Simulation summary

Formula; Space group; System; Functional; Remark; Result
gas-phase reaction Hdmap → CH3CHCHN(CH3)CH3 + H2O; -; Hdmap: 1-dimethylamino-2-propanol; CCSD(T)//PBE0-D3(BJ); not checked against measurements; molar reaction enthalpy at 298 K 39.8 kJ mol⁻¹
elementary step Al(CH3)F* → Al(CH3)* + F* at the Al/Co-terminated (110) surface of CoAl; -; -; rev-vdW-DF2; -; "transition-state Al–F bond length for the bond being broken 2.72 Å; ν_imag of the transition state (magnitude, slab frozen) 122 cm-1; net charge on the adsorbate at the saddle point (Bader partitioning) 0.09 e; zero-point vibrational energy correction to the forward reaction barrier -0.02 eV"
HfO2/SiO2 on Si0.75Ge0.25(001) strained to Si; -; "Si atom (bonded to 1 H at 1.49 Å, 1 O at 1.63 Å and 2 Ge at 2.36 Å; 0.4 Å into the Si0.75Ge0.25 from the Si0.75Ge0.25/SiO2 interface at the channel's lower face) in a stack"; r2SCAN ΔSCF on HSE06 geometries; "atoms' shifts narrowly missed their lab check; one small model of the interface; the alloy is an ordered stand-in; the frozen core made Si's shifts 12% too large in test molecules"; Si 2p binding energy shift relative to the average inside the Si0.75Ge0.25 layer 1.12 eV
decomposition of surface-bound COOH to surface-bound CO and OH on silicon-terminated NbSi2(10-12); -; -; harmonic transition-state theory on rev-vdW-DF2; "this method missed its lab check on barriers; the surface itself rearranges"; "200 °C forward rate constant, log10(k/s⁻¹) 5.0; 300 °C forward rate constant, log10(k/s⁻¹) 6.5; 400 °C forward rate constant, log10(k/s⁻¹) 7.6; log10 of the reverse rate coefficient in s⁻¹ per surface site at 300 °C, for unit coverages of the reacting species -4.8"
hybrid organosilica glass (SiCOH) with CH2 substituted for one in four bridging oxygens (simulation cell Si32C16O48H32); -; one Cl2 molecule; transition-state theory on rev-vdW-DF2 on r2SCAN+rVV10 geometries; "not checked against measurements; the glass is a bond-switching model; for the intact gas, which may also react with the glass; may be too low, as a cell with no path isn't counted; uncertain by an order of magnitude or more; a real film may be far more permeable; in some cells one of the path's saddles is unconfirmed, so the barrier may be too low"; "log10 permeability in mol/(m s Pa) at 200 °C (dilute-gas limit, median of 2 cells) -41.1; log10 permeability in mol/(m s Pa) at 400 °C (dilute-gas limit, median of 2 cells) -33.6"
Ti(HCl)(NH2)Cp adsorbed on N/Ti-terminated TiN(100); -; -; rev-vdW-DF2; some starts fell apart, so it may be short-lived; "minimum adsorbate–surface Ti–N distance 1.98 Å; d_min(Ti_ads-Ti_surf) 2.94 Å; minimum adsorbate–surface C–N distance 1.51 Å; minimum adsorbate–surface C–Ti distance 2.41 Å; minimum adsorbate–surface N–Ti distance 2.20 Å; d_max(Ti-C) within the adsorbate 2.35 Å"
rhombohedral ZnInGaO4; R3m; Sb substitutional on Ga, ordered model, neutral, 1e20 defects/cm³, 300 K, relaxation-time approximation; r2SCAN + T-matrix and Boltzmann transport; "this method missed its lab check; the real, disordered material conducts heat much less well; rough, as an atom is too loosely held to be harmonic"; "frequency up to which the spectral thermal conductivity integrates to 50% of κ_lat 1.9 THz; cutoff phonon mean free path for 50% accumulation of κ_lat 64 nm"
amorphous In-Ga-Zn-O (In:Ga:Zn = 10:1:1); -; O atom (bonded to 3 In and 1 Zn at 2.13 to 2.28 Å), defect-free, quenched sample 2; LAK on r2SCAN geometries; "such values missed their lab check; a learned potential made the glass"; C_Q (e²qQ/h) of ¹⁷O 4.18 MHz
the aqueous reaction HOOCCOOH + Sn(OH)3(OIn(OH)2(H2O)) → In(OH)2(OC(O)(C(O)(OH)))(H2O) + Sn(OH)4; -; undissociated molecules at 1 mol/L in pure water, no explicit solvent; r2SCAN-D4/SMD//B3LYP-D4; checked against only a few measurements; free energy of reaction ΔG_r (T = 25 °C) -41.8 kJ mol⁻¹
Si0.5Ge0.5(100)-(2×1), with one Cl on each dimer atom; -; etch step (*Si)2(*SiCl)GeCl + Cl2(g) → (*Si)2GeCl2 + *SiCl2 (Cl2 breaking the Ge-Si dimer bond), at a site where one Ge atom starts bonded to Cl at 2.16, Si at 2.40, Si at 2.41, Si at 2.46 Å, 1.22 nm² cell; RPBE//r2SCAN+rVV10; "r2SCAN+rVV10 missed its lab check on barriers; a lower path may exist; one random arrangement of the alloy"; "energy barrier from the adsorbed state 1.81 eV; transition-state energy relative to the separated reactants 1.92 eV; reverse barrier 1.94 eV; highest overall barrier between any state and a later state on the energy profile 1.92 eV"
monoclinic Hf0.5Zr0.5O2, space group P21/c, doped with lanthanum (6.25% of cation sites) and containing 1.56% compensating oxygen vacancies; -; clamped to the polar phase's (001) plane at +3% biaxial strain, in its own lowest orientation, one quasi-random Hf15Zr15La2O63 cell; DFT (LDA); not checked against measurements; "pseudocubic lattice parameter, shortest axis 5.077 Å; intermediate pseudocubic lattice constant 5.173 Å; max(a_pc, b_pc, c_pc) 5.382 Å"
uncovered (111) face of copper; -; "N atom (in C3H11AlN; bonded to 3 C and Al) of reacted AlH3(NMe3) (split into C3H11AlN (on Cu) and H (on Cu)), coverage 1.14 per nm²"; PBEsol ΔSCF on r2SCAN+rVV10 geometries; "its lab check passed, but had no case like this; other products may be lower; the hole is probably overscreened in this small cell"; binding energy of the N 1s photoemission line (zero at the Fermi level, calibrated using one measured line) 401.45 eV
YZn5; P6/mmm; r2SCAN structure; LAK + Boltzmann transport with a constant mean free path; the same calculation in r2SCAN missed its lab check; "single-band carrier concentration at 295 K from the absolute value of the mean R_H 3.09 ×10²² cm⁻³; Hall mobility μ_H at 295 K per nanometer of mean free path 1.43 cm² V⁻¹ s⁻¹"
P42/nmc tetragonal Hf0.5Zr0.5O2, La on 12.5% of cation sites, compensating O vacancies on 3.12% of O sites; -; clamped to the polar phase's (111) plane at 0% biaxial strain, in its own lowest orientation, one quasi-random Hf14Zr14La4O62 cell; DFT-PBEsol; "not checked against measurements; the tetragonal cell is distorted, and is tetragonal only on average"; mean high-frequency relative permittivity 5.26
β-Ga2O3; -; defect pair of the H interstitial and a Ge substitutional on Ga, charge 0, at a 4-fold site of Ga, C1 symmetry, local vibrational mode: the 3rd highest of 3, a bend or wag of H across its bonds to Ge and Ga; RPBE at r2SCAN's lattice; -; harmonic vibrational frequency 1067 cm-1
trigonal Te; -; Li interstitial, in the growth that favours it most, with chemical potentials relative to the elements of -1.77 eV for Li; r2SCAN+rVV10 with HSE06 band edges; "an unsure finite-size correction; a lower state may be missing; not checked against measurements"; "formation energy at the VBM for charge state +1 0.42 eV; formation energy at the VBM for charge state -1 2.13 eV; ΔH_f (E_F = E_VBM + E_g/2) 0.72 eV"
conversion of surface-bound cyclo[CCH(O)CH2CHCHCH] to cyclo[CCH(O)CHCHCHCH] by O adatoms, with OH* as co-product, on Ru(10-11); -; -; harmonic transition-state theory on rev-vdW-DF2; "this method missed its lab check on barriers; a much lower path may exist"; "log10 of the forward rate coefficient in s⁻¹ per surface site at 200 °C, for unit coverages of the reactants -2.8; log10 of the forward rate coefficient in s⁻¹ per surface site at 300 °C, for unit coverages of the reactants 0.0; log10 of the forward rate coefficient in s⁻¹ per surface site at 400 °C, for unit coverages of the reactants 2.0; log10 of the reverse rate coefficient in s⁻¹ per surface site at 300 °C, for unit coverages of the reacting species 0.5"
Ge(100)-(2×1), with one OH and one H on each dimer, and every OH on the same side of the row; -; "band of the antisymmetric Hf-N stretch of N bonded to two C and Hf (mixed with the rock of CH3 bonded to N; one mode per cell) at the reacting site after the step O-H* + Hf(NMe2)4 → O-Hf(NMe2)3* + HNMe2, 1.3 nm² cell"; rev-vdW-DF2; the product may have lower forms; harmonic frequency 529 cm-1
zinc-blende BP; -; Cl interstitial, in the growth that favours it most, with chemical potentials relative to the elements of -1.2 eV for Cl; r2SCAN with HSE06 band edges; "a lower state may be missing; not checked against measurements"; "formation energy at the VBM for charge state +1 7.83 eV; formation energy at the VBM for charge state 0 9.21 eV; ΔH_f (E_F = E_VBM + E_g/2) 8.81 eV"
gaseous Ru(C2H4)(CO)2⁻; -; doublet, anion of: dicarbonyl(ethylene)ruthenium; ωB97X-D3(BJ); -; "Hirshfeld partial charge on ruthenium 0.18 e; total Hirshfeld charge of the C2H4 fragment -0.53 e; charge per CO ligand (Hirshfeld) -0.32 e; Hirshfeld spin on Ru 1.00; Hirshfeld spin population on the ethylene ligand 0.02; Hirshfeld spin population per carbonyl ligand -0.01"
Zn/Hf co-substituted wurtzite Al0.67Sc0.33N with cation-site fractions of 2.08% Zn and 2.08% Hf; -; stress-free, one quasi-random Al30Sc16HfZnN48 cell; r2SCAN+rVV10; -; "average Z*_Born(Hf) for directions perpendicular to c 3.65 e; mean transverse (Born) effective charge Z*_T of Hf for displacement and polarization along c 4.48 e; average Z*_Born(N) for directions perpendicular to c -2.77 e; mean transverse (Born) effective charge Z*_T of N for displacement and polarization along c -2.95 e"
amorphous phase of TiO2; -; reaction Ti-O + H2O → Ti-OH + H-O of one molecule with one Ti-O bond, at one 1.82 Å bond picked for a low product, with the attacked Ti bonded to 5 O, and the leaving O to 2 Ti at an angle of 146° to the bond; r2SCAN on r2SCAN+rVV10 geometries; "barely checked against measurements; a learned potential made the glass; other bonds change too; probably about 0.2 eV too low, to judge by coupled cluster on molecules; the search is unsure in glasses with a metal; the attacked bond doesn't fully break"; "energy of the transition state with respect to the separated reactants (free molecule and glass) 0.87 eV; transition-state energy above the molecule's lowest state beside the bond 0.36 eV"
ZrSiO4; I41/amd; F on O's site, charge +1; DFT-r2SCAN; -; Q_O (Bader, single atom at r = 4.4 Å from the defect centre) -1.48 e
HF2⁻-mediated Si–N bond scission in the SiCN model cluster Si(NH2)3-NHSi(CH3)3 in water; -; 3 further explicit waters, etchant at 1 mol/L, associative path; ωB97M-V/C-PCM//B3LYP-D4; this method missed its lab check; "ΔG of the reactant complex vs. separated reactants (25 °C) 36.0 kJ mol⁻¹; ΔG‡(TS1) vs. separated reactants (Si–F formation, 25 °C) 54.7 kJ mol⁻¹; free-energy difference at 25 °C (first intermediate, an adduct, minus separated reactants) -10.7 kJ mol⁻¹; free energy of intermediate 2 (an adduct) with respect to the isolated reactants at 25 °C 43.6 kJ mol⁻¹; free energy of the H-transfer transition state TS3 relative to the isolated reactants at 25 °C 42.3 kJ mol⁻¹; relative free energy ΔG of the adduct INT3 at 25 °C with the separated reactants as reference 19.7 kJ mol⁻¹"